Calculated properties

Crystal & Symmetry & Case & Theory & Result \\
\hline
Cs2MgH4 & I4/mmm & -0.8% uniaxial strain along [100] & HSE & lowest zone-center optical phonon frequency (negative if imaginary) 60.75 cm^-1 \\
Ga$_3$Al$_3$P$_2$Sb$_4$ & P3m1, No. 156 & - & PET-MAD-S 1.6 (machine-learned potential) & volume per atom 26 Å³ per atom \\